Simulation summary

[r2SCAN] thorium ruthenium iodide ThRuI [P-3m1] (remark: the magnetic order is undecided): maximum local magnetic moment = 0.16 Bohr magnetons, saturation magnetisation μ_0M_s = 0.02 T, abs(P(E_F)) = 71 %, FM stabilisation energy against the most favourable competing order = 3 meV per magnetic atom
[r2SCAN+U+rVV10] Sr2NiO2Br2 [I4/mmm]: maximum local magnetic moment = 1.63 Bohr magnetons, saturation magnetisation μ_0M_s = 0.00 T, FM stabilisation energy against the most favourable competing order = -98 meV per magnetic atom
[r2SCAN] barium zinc manganese nitride BaZnMnN2 [P4/nmm]: maximum local magnetic moment = 3.29 Bohr magnetons, saturation magnetisation μ_0M_s = 0.00 T, FM stabilisation energy against the most favourable competing order = -795 meV per magnetic atom
[PBE] gadolinium copper sulfide Gd2CuS4 [C2/m]: maximum local magnetic moment = 6.86 Bohr magnetons, saturation magnetisation μ_0M_s = 0.00 T, FM stabilisation energy against the most favourable competing order = -5.1 meV per magnetic atom
[r2SCAN+U] lithium iron(III) phosphate [R-3]: maximum local magnetic moment = 4.06 Bohr magnetons, saturation magnetisation μ_0M_s = 0.00 T, FM stabilisation energy against the most favourable competing order = -12 meV per magnetic atom
[r2SCAN+U] rubidium potassium iron fluoride RbK2FeF6 [Fm-3m] (remark: the magnetic order is undecided): maximum local magnetic moment = 4.09 Bohr magnetons, saturation magnetisation μ_0M_s = 0.32 T, FM stabilisation energy against the most favourable competing order = 0.0 meV per magnetic atom
[r2SCAN] strontium copper fluoride Sr5CuF12 [C2/m] (remark: the magnetic order is undecided): maximum local magnetic moment = 0.76 Bohr magnetons, saturation magnetisation μ_0M_s = 0.04 T, FM stabilisation energy against the most favourable competing order = 0.0 meV per magnetic atom
[r2SCAN+rVV10] calcium chromium sulfide Ca3CrS4 [Cmce]: maximum local magnetic moment = 3.49 Bohr magnetons, saturation magnetisation μ_0M_s = 0.27 T, FM stabilisation energy against the most favourable competing order = 0.0 meV per magnetic atom
[r2SCAN] BaFe3O6 [C2/m] (remark: the magnetic order is undecided): maximum local magnetic moment = 3.81 Bohr magnetons, saturation magnetisation μ_0M_s = 0.32 T, FM stabilisation energy against the most favourable competing order = -58 meV per magnetic atom
[PBE] Sc2PdTe [Fm-3m]: maximum local magnetic moment = 0.44 Bohr magnetons, saturation magnetisation μ_0M_s = 0.21 T, abs(P(E_F)) = 29 %, FM stabilisation energy against the most favourable competing order = 28 meV per magnetic atom
[r2SCAN] Fe6ZnGa [Fm-3m]: maximum local magnetic moment = 2.67 Bohr magnetons, saturation magnetisation μ_0M_s = 1.83 T, abs(P(E_F)) = 58 %, FM stabilisation energy against the most favourable competing order = 144 meV per magnetic atom
[PBE] cesium cobalt iodide Cs3CoI5 [P-43m]: maximum local magnetic moment = 2.31 Bohr magnetons, saturation magnetisation μ_0M_s = 0.07 T, FM stabilisation energy against the most favourable competing order = 0.0 meV per magnetic atom
[r2SCAN+rVV10] uranium copper antimonide UCuSb2 [P21/m]: maximum local magnetic moment = 2.53 Bohr magnetons, abs(P(E_F)) = 70 %
[r2SCAN+U] iron molybdenum oxide Fe3MoO6 [R-3]: maximum local magnetic moment = 3.90 Bohr magnetons, saturation magnetisation μ_0M_s = 0.00 T, FM stabilisation energy against the most favourable competing order = -286.8 meV per magnetic atom
[r2SCAN] yttrium nickel manganese oxide YNi3Mn4O12 [Im-3]: maximum local magnetic moment = 2.71 Bohr magnetons, saturation magnetisation μ_0M_s = 0.43 T, abs(P(E_F)) = 100 %, FM stabilisation energy against the most favourable competing order = -54 meV per magnetic atom
[r2SCAN] lutetium uranium boride LuUB8 [Cmmm]: maximum local magnetic moment = 1.78 Bohr magnetons, saturation magnetisation μ_0M_s = 0.00 T, abs(P(E_F)) = 0.0 %, FM stabilisation energy against the most favourable competing order = -93 meV per magnetic atom
[r2SCAN+U+rVV10] rubidium manganese chloride Rb2MnCl5 [Cmc21]: maximum local magnetic moment = 3.78 Bohr magnetons, saturation magnetisation μ_0M_s = 0.20 T, FM stabilisation energy against the most favourable competing order = 2 meV per magnetic atom
[HSE06] sodium nickel fluoride NaNiF4 [Cmc21]: maximum local magnetic moment = 0.88 Bohr magnetons, saturation magnetisation μ_0M_s = 0.16 T, FM stabilisation energy against the most favourable competing order = 0.0 meV per magnetic atom
[r2SCAN+rVV10] ordered EuI1.5Br0.5 [P21/m]: maximum local magnetic moment = 6.92 Bohr magnetons, saturation magnetisation μ_0M_s = 0.79 T, FM stabilisation energy against the most favourable competing order = 1 meV per magnetic atom
[r2SCAN] AlZrSe3 [P21/c]: maximum local magnetic moment = 0.23 Bohr magnetons, saturation magnetisation μ_0M_s = 0.00 T, abs(P(E_F)) = 0.0 %, FM stabilisation energy against the most favourable competing order = -11.3 meV per magnetic atom
[r2SCAN] ClK2O7 [Cmcm] (remark: the magnetic order is undecided): maximum local magnetic moment = 0.31 Bohr magnetons, saturation magnetisation μ_0M_s = 0.08 T, FM stabilisation energy against the most favourable competing order = 0.0 meV per magnetic atom
[r2SCAN+rVV10] NbOTe [P4/nmm]: maximum local magnetic moment = 0.54 Bohr magnetons, saturation magnetisation μ_0M_s = 0.00 T, abs(P(E_F)) = 0.0 %, FM stabilisation energy against the most favourable competing order = -8 meV per magnetic atom
[r2SCAN] Tm5NiAl2 [I4/mcm] (remark: 4f moments left out; the magnetic order is undecided): maximum local magnetic moment = 0.08 Bohr magnetons, saturation magnetisation μ_0M_s = 0.06 T, abs(P(E_F)) = 14 %, FM stabilisation energy against the most favourable competing order = 2 meV per magnetic atom
[r2SCAN+U] Co3Fe6Ga3O16 [Pm]: maximum local magnetic moment = 3.97 Bohr magnetons, saturation magnetisation μ_0M_s = 0.32 T, FM stabilisation energy against the most favourable competing order = -149 meV per magnetic atom